La<sub>4</sub>Ir<sub>2</sub>Zn (space group Cm, No. 8) by r2SCAN => elastic stiffness constant C<sub>11</sub> 57.1 GPa, elastic stiffness constant C<sub>12</sub> 44.7 GPa, elastic stiffness constant C<sub>13</sub> 33.3 GPa, elastic stiffness constant C<sub>22</sub> 76.6 GPa, elastic stiffness constant C<sub>23</sub> 42.9 GPa, elastic stiffness constant C<sub>33</sub> 71.7 GPa